First-principles data

A vacancy of Ge next to interstitial H in α-quartz GeO2 (P3121) (charge 0, spin 1/2, about C1 symmetry) was studied in DD-PBE0 on HSE06 geometries, where its net spin on all the Ge atoms equals -0.01 electrons, its net spin on all the H atoms equals 0.00 electrons and its net spin on all the O atoms equals 1.01 electrons.
A free-standing [10-10] nanowire (d = 0.74 nm) of trigonal Cu2Al3 (P-3m1) (modeled as a periodic Al13Cu8 cell of 21 atoms) was studied in PBEsol on rescaled r²SCAN geometries (remark: partly reconstructed from the ideal cut), where its density of states at the Fermi level equals 0.406 states/(eV atom).
The etch step Br2(g) → Br (on 1 C and 1 Si) + Br (on 1 Si) (Br2 breaking its Br-Br bond) on bare 4H-SiC(11-20) (1.07 nm² cell) was studied in HSE06-D3(BJ)//r²SCAN+rVV10 (remark: not checked against measurements), where its activation barrier (from the adsorbed state) equals -0.01 eV, its transition-state energy (relative to the separated reactants) equals -1.41 eV and its reverse barrier equals 0.94 eV.
Within optB88-vdW//rev-vdW-DF2, OH adsorbed on the Mo(110) surface with 2.3 preadsorbed acetylacetonate ligands per nm² (1.75 nm² cell, acac: acetylacetonate) (remark: the same calculation in rev-vdW-DF2 missed its lab check on clean surfaces; the layer rearranges into a lower form than its reference) is found to have a formation energy (against H2O(g) and H2(g)) of -1.28 eV.
Within ωB97M-V//ωB97X-D3(BJ), the gas-phase dissociative ionization e⁻ + NiF(iPr-amd) → NiF + iPr-amd⁺ (rearranged) + 2 e⁻ (iPr-amd: N,N'-diisopropylacetamidinato) (remark: not checked against measurements) is found to have a thermochemical threshold energy at 0 K of 9.35 eV.
An In atom (bonded to 5 O; 3.95 Å from the defect) at an O vacancy (charge +2; the missing O was bonded to 3 In and 1 Zn; nearest metals In at 2.3 Å, In at 2.3 Å, In at 2.4 Å, Zn at 2.8 Å and Zn at 3.3 Å) in non-crystalline In–Ga–Zn oxide with [In]:[Ga]:[Zn] = 2:1:3 was studied in LAK on r²SCAN geometries (remark: such values missed their lab check, which had only other elements; a learned potential made the glass), where its quadrupole coupling C_Q of ¹¹⁵In equals 159 MHz.
Within LAK on r²SCAN geometries, a Ga atom (bonded to 5 O; 2.75 Å from the defect) at interstitial H (charge +1; as a hydroxyl; nearest metals Ga at 2.4 Å, Zn at 2.5 Å, Zn at 2.5 Å, Ga at 2.6 Å and Ga at 2.8 Å) in amorphous Ga-Zn oxide (Ga:Zn = 5:1) (remark: such values missed their lab check; a learned potential made the glass) is found to have a quadrupole coupling C_Q of ⁷¹Ga of 23.6 MHz.
Within RPBE on rescaled r²SCAN geometries, a freestanding 1.06-nm-thick (01-12)-oriented thin film of trigonal Pt2Al3 (P-3m1) (15-layer slab at 300 K, current in the [2-1-10] direction) (remark: not checked against measurements) is found to have a ballistic conductance per width of 6.63 G₀/nm, a ballistic conductance per cross-sectional area of 0.480 ×10¹⁵ S/m², a ratio to the bulk's ballistic conductance per area of 1.01 and a ratio to the bulk's conductivity (at the same constant relaxation time) of 0.757.
Within rev-vdW-DF2 on r²SCAN+rVV10 geometries, one Kr atom in amorphous MgAl2O4 (at one cell's bottleneck, in a ring of 5 Al and 5 O atoms, centred 1.59 Å from the nearest atom of the undisturbed glass, closest contact Kr to O 2.54 Å) (remark: not checked against measurements; a learned potential made the glass; bonds of the glass change; a lower path may be missing; the top is approximate, as no saddle converged) is found to have a barrier to permeation (highest point of the easiest path through the glass, relative to the free gas) of 5.35 eV and a barrier to diffusion (highest point of the easiest path through the glass, relative to the lowest site) of 4.08 eV.
Sn in place of one Ti atom 2.2 Å below the TiN(100) surface was studied in BEEF-vdW on rescaled rev-vdW-DF2 geometries (remark: the same calculation in rev-vdW-DF2 missed its lab check on pure metals), where its substitution energy (Sn taken from solid α-Sn, Ti returned to solid Ti) equals 7.17 eV and its segregation energy (from the like site 4.2 Å deep, negative if this site is favored) equals 0.36 eV.
An O atom (bonded to 1 In, 2 Ga and 1 Zn; to 1 In, 1 Ga and 1 Zn without the defect; 2.75 Å from the defect) at interstitial H (charge -1; as H on metal; nearest metals In at 1.8 Å, In at 2.2 Å, Ga at 3.0 Å, Zn at 3.6 Å and In at 3.7 Å) in amorphous In-Ga-Zn oxide (In:Ga:Zn = 3:2:1) was studied in LAK on r²SCAN geometries (remark: such values missed their lab check; a learned potential made the glass; usually not the lowest form at this charge; includes a lasting rearrangement of the glass), where its quadrupole coupling C_Q of ¹⁷O equals 3.06 MHz.
La on Zr's site next to N on O's site in ZrSiO4 (I41/amd) (charge 0, spin 1, about Cs symmetry, nucleus: La with 7 O at 2.30 to 2.47 Å and 1 N at 2.67 Å, part of the defect, 2.67 Å from the atom with the most spin) was studied in r²SCAN on HSE06 geometries (remark: the ground state is unsure; the isotropic part lacks core polarization), where its isotropic ¹³⁹La hyperfine coupling a equals 20.9 MHz and its axial ¹³⁹La hyperfine coupling b (A∥ = a + 2b) equals 19.5 MHz.
C on B's site next to Mg on B's site in BN (F-43m) (charge +1, spin 1/2, about Cs symmetry, nucleus: C with 4 N at 1.44 to 1.52 Å, part of the defect, 4.3 Å from the atom with the most spin) was studied in DD-PBE0 on HSE06 geometries, where its isotropic ¹³C hyperfine coupling a equals -0.36 MHz, its axial ¹³C hyperfine coupling b (A∥ = a + 2b) equals 0.30 MHz and its net spin on the atom (in its Voronoi cell) equals 0.001 electrons.
tetragonal titanium trialuminide (I4/mmm) (D0₂₂, (010)[100] shear, other stress components relaxed) was studied in PBEsol (remark: the same calculation in r2SCAN missed its lab check), where its ideal shear strength (first peak of the true stress) equals 20.9 GPa.
Within PBEsol on HSE06 geometries, a substitutional N impurity at the O site neighboring a substitutional Mg impurity at the Al site in alpha-aluminium oxide (charge -1, spin 1/2, about C1 symmetry, nucleus: Mg with 5 O at 1.93 to 2.12 Å and 1 N at 2.18 Å, part of the defect, 2.18 Å from the atom with the most spin) (remark: the isotropic part lacks core polarization) is found to have an isotropic ²⁵Mg hyperfine coupling a of -3.25 MHz and an axial ²⁵Mg hyperfine coupling b (A∥ = a + 2b) of -1.19 MHz.
A substitutional Sn impurity at the Ga site neighboring a substitutional Fe impurity at the Ga site in wurtzite gallium mononitride (P6_3mc) (charge +1, spin 5/2, about Cs symmetry, nucleus: Fe with 4 N at 1.95 to 1.99 Å, part of the defect and with the most spin) was studied in HSE06, where its net spin on the atom (in its Voronoi cell) equals 4.133 electrons, its net s spin on the atom (in its PAW sphere) equals 0.017 electrons, its net p spin on the atom (in its PAW sphere) equals 0.091 electrons and its net d spin on the atom (in its PAW sphere) equals 3.931 electrons.
An O atom (bonded to 3 In and 1 Ga at 1.97 to 2.31 Å) in amorphous In-Ga-O with In:Ga = 2:1 (quenched structure 5, no defects) was studied in HSE06 on r²SCAN geometries (remark: such values missed their lab check; a learned potential made the glass), where its quadrupole coupling C_Q of ¹⁷O equals 3.75 MHz.
Within optB86b-vdW on r²SCAN geometries, Sc diffusing by the vacancy mechanism in tetragonal iridium(IV) oxide (P4_2/mnm) (occupying the Ir lattice site, associated with a missing Ir atom) (remark: not checked against measurements) is found to have a solute-vacancy binding energy (positive if they attract) of 0.02 eV.
Si dangling bond back-bonded to two Si and one O near the HfO2/Si(001) interface (0.4 Å into the Si from interface 1, the upper (001) face of Si against HfO2, total charge 0, reaction: Si-H → bare Si + H in a nearby bond) was studied in RPBE (remark: one path at one site in one model; the same calculation in HSE06 missed its lab check), where its forward barrier equals 2.58 eV.
A Ga atom (neighbours O at 1.87, 1.96, 1.97 and 2.00 Å; H at 1.70 Å; nearest metal Ga at 3.04 Å; 1.7 Å from the defect) at an O vacancy holding one H (charge -1; as H on metal; the missing O was bonded to 3 In and 1 Ga; nearest metals Ga at 1.8 Å, In at 2.2 Å, In at 2.4 Å, In at 2.7 Å and Ga at 2.8 Å) in amorphous In-Ga-O with In:Ga = 1:2 was studied in r2SCAN (remark: not checked against measurements; a learned potential made the glass; metals trap two of the electrons, and in HSE06 such forms are almost never as stable as charge +1; includes a lasting rearrangement of the glass; without the cell's charged background, about 0.2 eV higher per unit of positive charge; with the core hole its sign may differ), where its initial-state Ga 1s binding-energy shift (relative to its element's mean in the defect-free film) equals 0.56 eV and its initial-state Ga 1s binding-energy shift (relative to the same atom without the defect) equals 0.25 eV.
Within PW6B95-D3(BJ)//ωB97X-D3(BJ), the encounter complex for gas-phase conversion of ScH2Cl and AlH3 into ScH3 and AlH2Cl by ligand exchange (calculated as a singlet) (remark: not checked against measurements) is found to have an enthalpy at 298 K relative to the separated reactants of -190.3 kJ/mol.
Within transition-state theory on RPBE with r²SCAN+rVV10's prefactor, a single V adatom on the Ir(100) surface (remark: the same calculation in r2SCAN+rVV10 missed its lab check on barriers) is found to have a rate per path of hopping in the easiest direction (25 °C) of 6.2e-05 s⁻¹, a rate per path of hopping in the easiest direction (100 °C) of 0.16 s⁻¹, a rate per path of hopping in the easiest direction (250 °C) of 1200 s⁻¹ and a rate per path of hopping in the easiest direction (400 °C) of 170000 s⁻¹.
Within r2SCAN, hexagonal AuSn (P6_3/mmc) (NiAs-type crystal, [2-1-10] shear loading on (0001), cell otherwise free to relax) (remark: this method missed its lab check; in r2SCAN an instability sets in before the peak) is found to have an ideal shear strength (first peak of the true stress) of 3.90 GPa and a ratio of the ideal strength to the shear modulus of 0.141.
The band of the bend of RhH bonded to 9 Rh and Si (mixed with the Si-Cl stretch of Cl bonded to Rh and Si; one mode per cell) at the reacting site before the step SiH2Cl* → SiH2* + Cl* (earlier: SiH2Cl2 dissociates at its bond to Cl) on bare Rh(111) (1.0 nm² cell) was studied in r²SCAN+rVV10, where its share of the named motion in the band equals 56 %.